Task: estimate the PBEsol ΔSCF on r²SCAN+rVV10 geometries result for a C atom (bonded to 3 H and In, and to Zr of the surface) of intact adsorbed InMe3 on bare m-ZrO2(-111) surface (coverage 0.75 per nm²) (remark: not checked against measurements).
Answer: EB(C 1s) − EB(C 1s, C bonded to 3 H and In in gas-phase InMe3) -0.99 eV